DFT-r2SCAN gives Ce2Gd4NiO12 (space group P-1) an elastic shear modulus of 71 GPa and a Young's modulus of 185 GPa.
r²SCAN+rVV10 predicts that CsScPt3 (space group P-3m1) has an elastic shear modulus of 14 GPa and a Young's modulus of 36 GPa.
DFT-r2SCAN predicts that Li3Mg2Ir (space group R-3m) has an elastic shear modulus of 24 GPa and a Young's modulus of 63 GPa.
DFT-r2SCAN predicts that Co2SeS3 (space group P21) has an elastic shear modulus of 64 GPa and a Young's modulus of 161 GPa.
DFT-r2SCAN predicts that LaRhZnSi2 (space group I-4m2) has an elastic shear modulus of 62 GPa and a Young's modulus of 160 GPa.
DFT-r2SCAN predicts that Na3FeCrV3O12 (space group Ia-3) has an elastic shear modulus of 54 GPa and a Young's modulus of 136 GPa.
DFT-r2SCAN predicts that BiAs3O6 (space group Pc) has an elastic shear modulus of 15 GPa and a Young's modulus of 36 GPa.
DFT-r2SCAN gives NaTaSiO5 (space group C2/c) an elastic shear modulus of 63 GPa and a Young's modulus of 158 GPa.
DFT-r2SCAN gives W2CoGa (space group P4/nmm) an elastic shear modulus of 115 GPa and a Young's modulus of 293 GPa.
DFT-r2SCAN gives BaLaInHfO6 (space group Pc) an elastic shear modulus of 73 GPa and a Young's modulus of 189 GPa.
DFT-r2SCAN gives Ba2AgWO6 (space group I4/m) an elastic shear modulus of 41 GPa and a Young's modulus of 110 GPa.
DFT-r2SCAN predicts that CsZnScSe2S (space group Cmcm) has an elastic shear modulus of 21 GPa and a Young's modulus of 52 GPa.
DFT-r2SCAN predicts that Y2CoOs3Si4 (space group P-4m2) has an elastic shear modulus of 96 GPa and a Young's modulus of 243 GPa.
DFT-r2SCAN predicts that Sr2HgGa (space group Fm-3m) has an elastic shear modulus of 20 GPa and a Young's modulus of 50 GPa.
DFT-r2SCAN predicts that Ge3Si (space group P3m1) has an elastic shear modulus of 60 GPa and a Young's modulus of 142 GPa.
r²SCAN+rVV10 predicts that Na2Li7Mg3Au6In3Sn3 (space group P3m1) has an elastic shear modulus of 31 GPa and a Young's modulus of 81 GPa.